With DFT (r2SCAN), we obtain for BaSrCa2Sb2O (space group I4mm) (-3.6% (001) biaxial strain) a ΔE vs. the undeformed cell of 27.36 meV/atom and a mean biaxial stress (tension positive) of -4.348 GPa. Calculations on ordered SnS1.5Se0.5 (space group P-1) ((100) biaxial strain, ε_∥ = +1.6%, ε_⊥ = 0) with CHGNet 0.3.0+D3(BJ) (machine-learned potential) yield a ΔE vs. the undeformed cell of 3.241 meV/atom and a mean biaxial stress (tension positive) of 1.434 GPa. Calculations on the copper nitride Cu3N (space group Pm-3m) (-1.5% [111] uniaxial strain) with r2SCAN+rVV10 yield a ΔE vs. the undeformed cell of 0.523 meV/atom and a uniaxial tensile stress (negative in compression) of -0.819 GPa. Calculations on Sc2FeRuIn2 intermetallic (space group Amm2) (+2.4% [100] uniaxial strain) with SOGGA yield a ΔE vs. the undeformed cell of 5.077 meV/atom and a uniaxial tensile stress (negative in compression) of 3.984 GPa. With hybrid DFT (HSE06), we obtain for ordered Si0.5Sn0.5 (space group Pmma) ((001) biaxial strain, ε_∥ = +3.6%, ε_⊥ = 0) a ΔE vs. the undeformed cell of 30.94 meV/atom and a mean biaxial stress (tension positive) of 4.682 GPa. With r2SCAN+D3(BJ), we obtain for laitakarite (Bi4Se3) (-4.5% [1-100] uniaxial strain) a ΔE vs. the undeformed cell of 8.573 meV/atom and a uniaxial tensile stress (negative in compression) of -1.998 GPa. With GAM, we obtain for the magnesium vanadium oxide Mg3V2O8 (space group Cmce) (-0.5% (001) biaxial strain) a ΔE vs. the undeformed cell of 0.361 meV/atom and a mean biaxial stress (tension positive) of -1.031 GPa. Calculations on Ta3Rh5 intermetallic (space group Cmmm) (+0.8% (001) biaxial strain) with MACE-MPA-0 (machine-learned potential) yield a ΔE vs. the undeformed cell of 1.602 meV/atom and a mean biaxial stress (tension positive) of 2.051 GPa.